{"formula": "the reaction Al(Cp)* → Al* + (Cp)* on Al-terminated Ni2Al3(10-11)", "xc": "harmonic transition-state theory on optB88-vdW//rev-vdW-DF2", "remark": "the same calculation in rev-vdW-DF2 missed its lab check on barriers", "log10(kf/s⁻¹) at 200 °C": 10.0, "log10(kf/s⁻¹) at 300 °C": 10.4, "log10(kf/s⁻¹) at 400 °C": 10.6, "base-10 logarithm of the per-site reverse rate constant in s⁻¹ at 300 °C and unit coverages": 4.3, "log10 γ at 300 °C, γ = reaction probability per gas-surface collision": 0.0}
{"formula": "N-on-O substitutional defect near the amorphous HfO₂/amorphous SiO₂ heterointerface", "case": "0.7 Å from interface 1 in a-HfO₂, coordinated by 1 Hf and 1 Si", "xc": "HSE06", "remark": "one site in one model; a metastable level; this method missed its lab check", "vertical charge transition level above the VBM of amorphous HfO₂ (charge 0 → -1) [eV]": 3.18, "relaxation energy after the vertical transition from charge 0 to -1 [eV]": 1.60, "vertical charge transition level above the VBM of amorphous HfO₂ (charge -1 → 0) [eV]": 0.12, "relaxation energy after the vertical transition from charge -1 to 0 [eV]": 1.47, "configuration-coordinate difference ΔQ between the 0 and -1 charge states [amu^½ Å]": 5.0}
{"formula": "α-Al2O3", "sg": "R-3c", "case": "Hf on Al's site next to La on Al's site, charge +1, atom: O with 2 Al at 1.86 to 1.87 Å, 1 Hf at 2.07 Å and 1 La at 2.55 Å, 2.1 Å from the defect", "xc": "r2SCAN", "ground-state Bader charge of O [e]": -1.52, "change in O Bader charge relative to the perfect crystal [e]": 0.15}
{"formula": "amorphous Ga-Zn oxide (Ga:Zn = 5:1)", "case": "Ga atom (bonded to 4 O; 3.32 Å from the defect) at an O vacancy holding one H (charge -1; as H on metal; the missing O was bonded to 3 Ga; nearest metals Ga at 1.5 Å, Ga at 1.5 Å, Ga at 1.8 Å, Ga at 3.3 Å and Ga at 3.5 Å)", "xc": "HSE06 on r²SCAN geometries", "remark": "such values missed their lab check; a learned potential made the glass; metals trap two of the electrons", "⁷¹Ga quadrupolar coupling constant C_Q [MHz]": 27.8}
{"formula": "amorphous indium gallium zinc oxide with an atomic ratio of In:Ga:Zn = 4:1:1", "case": "O atom (bonded to 2 In and 1 Ga; 3.96 Å from the defect) at interstitial H (charge -1; as a hydroxyl; nearest metals Ga at 2.4 Å, In at 2.7 Å, In at 2.7 Å, In at 2.9 Å and In at 3.1 Å)", "xc": "r2SCAN", "remark": "not checked against measurements; a learned potential made the glass; metals trap two of the electrons, and in HSE06 such forms are almost never as stable as charge +1; includes a lasting rearrangement of the glass; without the cell's charged background, about 0.2 eV higher per unit of positive charge; with the core hole its sign may differ", "initial-state ΔBE(O 1s) vs. the O mean in the defect-free film [eV]": 0.61, "initial-state O 1s core-level binding energy shift relative to the same atom in the defect-free structure [eV]": 0.38}
{"formula": "the reaction TiCpCl3* → TiCl3* + (Cp)* on Al-terminated Al3Ti(110) precovered with 17.1 H per nm²", "case": "1.4 nm² cell", "xc": "harmonic transition-state theory on optB88-vdW//rev-vdW-DF2", "remark": "the same calculation in rev-vdW-DF2 missed its lab check on clean surfaces' barriers; the layer rearranges into a higher form than its reference, and a lower one may exist; the search may have missed a lower arrangement of the layer; the path may rise further; any barrier to entering the layer is left out; only an estimate, as no saddle converged; may be too fast, as any rise to the separated fragments isn't counted", "log10 of the unblocked reaction probability per gas-surface encounter at 300 °C (no blocking by the layer)": -6.1}
{"formula": "antipolar o-HfO₂ (001) film (Pbca, freestanding, 6 cation layers thick)", "case": "indexed on a 10.0 × 5.2 × 5.0 Å cell, clean surfaces, 1 La substituting for Hf and 1 interstitial H per 52 Å² cell, dopants in the surface cation layer", "xc": "r²SCAN on r²SCAN+rVV10 geometries", "remark": "the same calculation in r2SCAN+rVV10 missed its lab check; includes a rearrangement of a face with the dopants in the middle", "segregation energy E_seg relative to the centre of the film (negative if favourable) [eV per La]": -2.802}
{"formula": "the aqueous cleavage of the Sn-O bond of Sn(OH)3-OSn(OH)2CH3 (a cluster model of a tin-oxo resist) by HF", "case": "3 further explicit waters, etchant at 1 mol/L, a path on which the metal first binds the new group", "xc": "ωB97M-V/C-PCM//B3LYP-D4", "remark": "this method missed its lab check; includes the metal's uptake of water; the metal may hold too few waters; forms with a further bridge, which can be much lower, were left out", "free energy of the pre-reaction complex with respect to the isolated reactants at 25 °C [kJ/mol]": -57.1, "first transition-state free energy with respect to infinitely separated reactants (tin–fluorine bond formation and hydrogen transfer, 25 °C) [kJ/mol]": -27.3, "relative free energy of the pre-cleavage intermediate carrying a new non-aqua ligand on the metal (25 °C, sum of isolated reactants set to zero) [kJ/mol]": -84.0, "free energy of the second transition state (Sn–O bond breaking) relative to the isolated reactants at 25 °C [kJ/mol]": -47.0, "G(product complex) − G(separated reactants) at 25 °C [kJ/mol]": -69.1}
{"formula": "w-AlN", "case": "Ni incorporated on the Al sublattice (Ni(Al)), -2 charge state with 1 unpaired e⁻", "xc": "r2SCAN", "separation between the nickel atom and each of its 2 nearest nitrogen atoms [angstrom]": 2.00, "Ni–N bond-stretching stiffness for each of the 2 N atoms closest to Ni [eV/Å²]": 5.3, "interatomic distance r(Ni–N) to the 3rd closest N atom [angstrom]": 2.03, "k_stretch(Ni–N) for the 3rd nearest N [eV/Å²]": 5.5, "Ni–N distance (4th nearest N atom) [angstrom]": 2.31, "Ni–N stretching force constant for the 4th nearest N atom [eV/Å²]": 0.6}
{"formula": "Ta", "sg": "Im-3m", "case": "Li diffusion by exchange with a vacancy, Ta-site substitutional–vacancy pair, vacancy also on the Ta site", "xc": "PBEsol on r²SCAN geometries", "remark": "the same calculation in r2SCAN missed its lab check on differences between solutes", "activation energy for diffusion including vacancy formation, thermal equilibrium vacancies [eV]": 3.85, "Q at fixed vacancy concentration [eV]": 0.58}
{"formula": "amorphous In-Ga mixed oxide with a molar In-to-Ga ratio of 2:1", "case": "Ga atom (bonded to 5 O; 3.66 Å from the defect) at an O vacancy (charge 0; the missing O was bonded to 2 In and 1 Ga; nearest metals Ga at 1.6 Å, In at 1.9 Å, In at 2.6 Å, Ga at 3.1 Å and In at 3.6 Å)", "xc": "r2SCAN", "remark": "not checked against measurements; a learned potential made the glass; with the core hole its sign may differ", "initial-state ΔBE(Ga 1s) vs. the Ga mean in the defect-free film [eV]": 0.21, "initial-state Ga 1s core-level binding energy shift relative to the same atom in the defect-free structure [eV]": 0.00}
{"formula": "gaseous InH3(SMe2)", "case": "name: (dimethyl sulfide)trihydridoindium", "xc": "binary-encounter-Bethe (BEB) theory on G0W0 levels//ωB97X-D3(BJ)", "remark": "not checked against measurements", "E(σ_max) for electron-impact ionization [eV]": 68}
{"formula": "Ti₅Si₃", "sg": "P6₃/mcm", "case": "Cl bound to the Si vacancy", "xc": "r²SCAN+rVV10 on rescaled r²SCAN geometries", "remark": "not checked against measurements", "log10 of the vacancy-to-host-atom ratio at which half of the chlorine is trapped at 100 °C": -14.9, "log10 of the vacancy-to-host-atom ratio at which half of the chlorine is trapped at 400 °C": -8.9, "log10 of the vacancy-to-host-atom ratio at which half of the chlorine is trapped at 800 °C": -6.1}
{"formula": "gas-phase dissociative electron attachment e⁻ + Zr(SiH3)(NMe2)3 → Zr(SiH3)(NMe2)2 + NMe2⁻", "xc": "ωB97M-V//ωB97X-D3(BJ)", "remark": "not checked against measurements", "thermochemical reaction threshold ΔE(0 K) [eV]": 3.58}
{"formula": "clean Co(0001)", "case": "ordered monolayer of the alcohol C18H38O (R-OH → RO* + ½ H2, R = octadecyl), areal density 5.44 nm⁻², 2-molecule supercell", "xc": "BEEF-vdW on rev-vdW-DF2 geometries", "remark": "not checked against measurements", "ΔE_rxn per molecule (vs uncoated surface + gas, negative if favourable) [eV]": -1.40, "work function of the bare surface [eV]": 5.14}
{"formula": "the reaction cyclo[CCCHCHCHCH]* → CHCHCHCCCH* on Si-terminated hexagonal MoSi2(10-11)", "xc": "harmonic transition-state theory on r²SCAN+rVV10//rev-vdW-DF2", "remark": "the same calculation in rev-vdW-DF2 missed its lab check on barriers", "300 °C reverse rate constant, log10(k/s⁻¹)": 2.0}